{"formula": "triniobium aluminide", "sg": "No. 223", "case": "free-standing 0.46 nm thick (100) film, projected on atom-centered spheres, transport at 300 K along the in-plane <100> axis of higher resistivity, slab of 3 atomic layers ending in Al/Nb planes on both sides", "xc": "r2SCAN", "remark": "magnetic here, unlike the bulk, perhaps spuriously; functionals differ widely on its moments", "share of the ballistic conductance (layer 1 from the top, Al/Nb) [%]": 34.9, "share of the ballistic conductance (layer 2 from the top, Nb) [%]": 14.5, "share of the ballistic conductance (layer 3 from the top, Al/Nb) [%]": 50.7}
{"formula": "TaP", "sg": "I41md", "case": "free-standing 3.04 nm thick (112) film, 28 atomic layers, unlike faces with the top one Ta-terminated, 300 K, current along [1-10], by projection on atomic spheres", "xc": "r2SCAN", "remark": "magnetic here, unlike the bulk, perhaps spuriously; functionals differ widely on its moments", "share of the ballistic conductance (layer 1 from the top, Ta) [%]": 21.7, "share of the ballistic conductance (layer 2 from the top, P) [%]": 1.4, "share of the ballistic conductance (layer 3 from the top, Ta) [%]": 8.3, "share of the ballistic conductance (layer 4 from the top, P) [%]": 0.7, "share of the ballistic conductance (layer 5 from the top, Ta) [%]": 5.9, "share of the ballistic conductance (layer 6 from the top, P) [%]": 0.5}
{"formula": "ditantalum silicide", "sg": "No. 140", "case": "free-standing 0.63 nm diameter [100] nanowire, 12 atoms/cell, cell formula Ta₈Si₄, 300 K, I ∥ wire axis, site-projected within atomic spheres", "xc": "r2SCAN", "remark": "magnetic here, unlike the bulk, perhaps spuriously", "share of the ballistic conductance (on the undercoordinated atoms) [%]": 100}
{"formula": "titanium nitride", "sg": "No. 225", "case": "free-standing 1.84 nm diameter [110] nanowire, 84 atoms/cell, cell formula Ti₄₂N₄₂, 300 K, I ∥ wire axis, site-projected within atomic spheres", "xc": "r2SCAN", "remark": "magnetic here, unlike the bulk, perhaps spuriously; the k-mesh may miscount a channel", "share of the ballistic conductance (on the undercoordinated atoms) [%]": 36.0}
{"formula": "molybdenum disilicide", "sg": "No. 139", "case": "free-standing 1.17 nm thick (001) film, 9 atomic planes, both surfaces ending in Si 1.29 Å above the adjacent Mo plane as cut, ordered N overlayer adsorbed on the upper surface at 9.7 atoms nm⁻², current in the [010] direction at 300 K, from atomic-sphere projections", "xc": "r2SCAN", "share of the ballistic conductance (on the adsorbed N) [%]": 8.4, "share of the ballistic conductance (layer 1 from the top, Si) [%]": 1.8, "share of the ballistic conductance (layer 2 from the top, Mo) [%]": 33.5, "share of the ballistic conductance (layer 3 from the top, Si) [%]": 1.4, "share of the ballistic conductance (layer 4 from the top, Si) [%]": 1.0, "share of the ballistic conductance (layer 5 from the top, Mo) [%]": 16.5}
{"formula": "Cu2Al3", "sg": "P-3m1", "case": "free-standing 1.84 nm thick (10-10) film, 16 atomic layers, both faces Al-terminated, 300 K, current along [1-210], by projection on atomic spheres", "xc": "r2SCAN", "share of the ballistic conductance (layer 7 from the top, Al) [%]": 1.6, "share of the ballistic conductance (layer 8 from the top, Al/Cu) [%]": 7.0}
{"formula": "Ta2N", "sg": "P-3m1", "case": "free-standing 0.58 nm diameter [2-1-10] nanowire, 6 atoms per repeat, as Ta4N2, 300 K, current along the wire, by projection on atomic spheres", "xc": "r2SCAN", "remark": "magnetic here, unlike the bulk, perhaps spuriously", "share of the ballistic conductance (on the undercoordinated atoms) [%]": 58.0}
{"formula": "palladium monosilicide", "sg": "No. 62", "case": "free-standing 1.84 nm thick (001) film, 24-atomic-layer slab, Si-terminated on both sides, unrelaxed spacing of 0.73 Å to the subsurface Pd layer, T = 300 K, transport along [010], projected onto atomic spheres", "xc": "r2SCAN", "share of the ballistic conductance (layer 1 from the top, Si) [%]": 4.4, "share of the ballistic conductance (layer 2 from the top, Pd) [%]": 7.3, "share of the ballistic conductance (layer 3 from the top, Pd) [%]": 5.8, "share of the ballistic conductance (layer 4 from the top, Si) [%]": 2.2, "share of the ballistic conductance (layer 5 from the top, Si) [%]": 2.0, "share of the ballistic conductance (layer 6 from the top, Pd) [%]": 5.5}